{"formula": "Zn₆AuPt₂", "sg": "C2/m, No. 12", "case": "(0 1 0) surface, 7.6 Å film", "xc": "HSE12s", "workfunction [eV]": 4.36}
{"formula": "Zn₆HfSc₅", "sg": "Cmmm, No. 65", "xc": "DFT (r2SCAN)", "volume [Å³/atom]": 18.3}
{"formula": "CdRb₂Cl₂Br₂", "sg": "I4/mmm, No. 139", "xc": "r2SCAN+D4", "effective mass of electrons [mₑ]": 0.46}
{"formula": "ZnBeSe₂", "sg": "P4̄m2, No. 115", "case": "Cl_{Se} center, 1 in 16", "xc": "PET-OMat-S (machine-learned potential)", "substitution energy [eV]": 0.69}
{"formula": "NbVO₄", "sg": "Pbcn, No. 60", "case": "Ni_{V} center, 1 in 8", "xc": "DFT (PBEsol)", "average DOS within approximately ±0.4 eV of the Fermi level [states/eV per atom]": 0.385, "degree of spin polarisation around EF [%]": 52.37, "net spin magnetisation per cell [μ_B]": 14.5, "largest local spin magnetic moment μ_spin [μ_B]": 1.377}
{"formula": "K2NaInBr4", "sg": "P2/m", "case": "Tl substituting for In, 1 in 4", "xc": "hybrid DFT (HSE06)", "length of lattice vector a [Å]": 7.962, "lattice constant b [Å]": 4.618, "cell parameter along the c axis [Å]": 8.065, "average nearest-neighbor distance at the 6-coordinate dopant site [Å]": 3.307, "ΔV_atom/V_atom [%]": 0.163}
{"formula": "GaSiTe₄", "sg": "I4̄, No. 82", "case": "S_{Te} center, 1 in 20", "xc": "SevenNet-l3i5 (machine-learned potential)", "substitution energy [eV]": -0.61}
{"formula": "ordered Mg₀.₂Zn₀.₈Zr", "sg": "P4/mmm, No. 123", "case": "(1 0 1) surface, 13.0 Å film", "xc": "DFT (PBEsol)", "surface formation energy [J/m^2]": 1.79}
{"formula": "CoAuCuSn3", "sg": "P-3m1", "case": "(10-10) surface, 3.5 Å film", "xc": "r2SCAN+rVV10", "surface formation energy [J/m^2]": 1.08}
{"formula": "ZnNa₂SiSe₄", "sg": "I4̄, No. 82", "case": "(1 0 0) surface, 10.0 Å film", "xc": "HISS", "calculated bandgap [eV]": 3.64}
{"formula": "GaTi₃", "sg": "Pm3̄n, No. 223", "case": "Ga_{Ti}× center, 32-atom cell", "xc": "HISS", "average DOS within approximately ±0.4 eV of the Fermi level [states/eV per atom]": 0.786}
{"formula": "In5As2Sb3", "sg": "Cm", "case": "neutral H interstitial, 30-atom cell, from the pure elements", "xc": "BEEF-vdW", "remark": "doubtful: it includes the strain energy of another functional's geometry", "ΔEf [eV]": 1.46}
{"formula": "BaPt2Ga2", "sg": "P4/nmm", "case": "neutral Ga vacancy (5-fold site), 30-atom cell", "xc": "DFT (PBEsol)", "average DOS within approximately ±0.4 eV of the Fermi level [states/eV per atom]": 0.510}
{"formula": "Co₃Si", "sg": "Fm3̄m, No. 225", "case": "Si_{Co}× center (next to 8 Co), 32-atom cell, Co-rich", "xc": "r2SCAN-L", "remark": "doubtful: it includes the strain energy of another functional's geometry", "ΔEf [eV]": 0.30}
{"formula": "Mn₃CrTe₈", "sg": "R3̄m, No. 166", "case": "two-dimensional crystal, 1 layer", "xc": "hybrid DFT (HSE06)", "calculated bandgap [eV]": 0.00}
{"formula": "YTiIr2Al", "sg": "I-4m2", "case": "(100) surface, 6.0 Å film", "xc": "DFT (r2SCAN)", "surface formation energy [J/m^2]": 1.71}